DFT results

PbBaSe$_{2}$ in I4$_{1}$/amd / hybrid DFT (HSE06) / calculated band gap: 2.2 eV
TaLaCa$_{2}$O$_{6}$ in P2$_{1}$ / hybrid DFT (HSE06) / calculated band gap: 5.9 eV